DFT (PBE) predicts that AlYO3 in #148 has a hole effective mass (harmonic mean over directions) of 1.637 m₀.